DFT results

Formula	Space group	Theory	Result
Bi5La3Ti	P6_3/mcm	r2SCAN+rVV10	stiffness coefficient c11 104 GPa; stiffness coefficient c12 44.9 GPa; stiffness coefficient c13 31.7 GPa; stiffness coefficient c33 114 GPa; stiffness coefficient c44 30.6 GPa
FeB4	Pnnm	DFT-r2SCAN	stiffness coefficient c44 233 GPa; stiffness coefficient c55 160 GPa; stiffness coefficient c66 238 GPa
AgBaS3Y	C2/m	r2SCAN+rVV10	stiffness coefficient c11 107 GPa; stiffness coefficient c12 36.1 GPa; stiffness coefficient c13 41.6 GPa; stiffness coefficient c22 112 GPa; stiffness coefficient c23 48.8 GPa; stiffness coefficient c33 103 GPa
CuRh6Zn5	Immm	DFT-r2SCAN	stiffness coefficient c44 115 GPa; stiffness coefficient c55 43.5 GPa; stiffness coefficient c66 116 GPa
hafnium	R-3m	DFT-r2SCAN	stiffness coefficient c11 194 GPa; stiffness coefficient c12 76.3 GPa; stiffness coefficient c13 60.9 GPa; stiffness coefficient c33 202 GPa; stiffness coefficient c44 51.3 GPa; stiffness coefficient c14 6.8 GPa
Ge3Ni4RuY2	P-4m2	DFT-r2SCAN	stiffness coefficient c11 211 GPa; stiffness coefficient c12 83.6 GPa; stiffness coefficient c13 123 GPa; stiffness coefficient c33 200 GPa; stiffness coefficient c44 62.3 GPa; stiffness coefficient c66 50.1 GPa
Al2Fe3Nb	C2/m	DFT-r2SCAN	stiffness coefficient c44 39.6 GPa; stiffness coefficient c55 83.8 GPa; stiffness coefficient c66 92.0 GPa; stiffness coefficient c15 -6.7 GPa; stiffness coefficient c25 29.8 GPa; stiffness coefficient c35 -4.3 GPa
O6OsYb2Zn	C2/m	DFT-r2SCAN	stiffness coefficient c44 37.9 GPa; stiffness coefficient c55 56.7 GPa; stiffness coefficient c66 31.5 GPa; stiffness coefficient c15 -26.6 GPa; stiffness coefficient c25 -17.5 GPa; stiffness coefficient c35 -32.9 GPa
Cu7Ni3	C2/m	DFT-r2SCAN	stiffness coefficient c11 297 GPa; stiffness coefficient c12 156 GPa; stiffness coefficient c13 98.4 GPa; stiffness coefficient c22 230 GPa; stiffness coefficient c23 163 GPa; stiffness coefficient c33 288 GPa
Cl6KNa2Sb	R3	r2SCAN+rVV10	stiffness coefficient c11 29.8 GPa; stiffness coefficient c12 19.3 GPa; stiffness coefficient c13 16.9 GPa; stiffness coefficient c33 26.1 GPa; stiffness coefficient c44 9.4 GPa; stiffness coefficient c14 -1.3 GPa
In5Sc4Zn2	P2/m	DFT-r2SCAN	stiffness coefficient c11 115 GPa; stiffness coefficient c12 46.7 GPa; stiffness coefficient c13 54.3 GPa; stiffness coefficient c22 90.1 GPa; stiffness coefficient c23 64.9 GPa; stiffness coefficient c33 116 GPa
Sc4AlN2S	P-6m2	DFT-r2SCAN	stiffness coefficient c11 249 GPa; stiffness coefficient c12 65.9 GPa; stiffness coefficient c13 64.9 GPa; stiffness coefficient c33 251 GPa; stiffness coefficient c44 94.3 GPa